According to rev-vdW-DF2//r2SCAN+rVV10, the reaction HfCp(NMe2)3 → C11H22HfN3* + H* (by C-H scission; HfCp(NMe2)3 = (cyclopentadienyl)tris(dimethylamido)hafnium) at a full inhibitor layer of methanesulfonic acid (bound by MeSO3H → CH3SO3* + ½ H2; 5.4 per nm²) on bare Cu(111) slab (1.48 nm² supercell) (remark: not checked against measurements; a spectator ligand has slipped on or left its metal; an unconfirmed saddle; the inhibitors move aside, over an unknown barrier; the reference layer relaxed to a lower form) has a transition-state energy referenced to the reactants at infinite separation of 1.37 eV, an activation barrier from the adsorbed state of 2.00 eV and a ΔETS = ETS(with inhibitor) − ETS(without inhibitor), best site on each surface of 1.71 eV.
At the rev-vdW-DF2//r2SCAN+rVV10 level, the reaction Ru(EtCp)2 → C14H17Ru* + H* (by C-H scission; Ru(EtCp)2 = bis(ethylcyclopentadienyl)ruthenium) at a full inhibitor layer of trimethoxy(propyl)silane (bound by Si(nPr)(OMe)3 → SiC5H13O2* + CH2O* + ½ H2; 2.0 per nm²) on bare Mo(110) slab (1.54 nm² supercell) (remark: not checked against measurements; an unconfirmed saddle) shows a transition-state energy referenced to the reactants at infinite separation of 0.47 eV, an activation barrier from the adsorbed state of 1.16 eV and a ΔETS = ETS(with inhibitor) − ETS(without inhibitor), best site on each surface of 3.16 eV.